DFT results

PBE+D3(BJ) run on rhombohedral BiSbSeTe₂ in R3m, two-dimensional structure, 1 layer thick finished: calculated E_gap = 0.75 eV
HSE06@PBE run on hexagonal yttrium oxide in P3̄m1 finished: calculated E_gap = 5.96 eV [observed: Y2O3 (Ia-3): band gap 5.6 eV (approximate value)]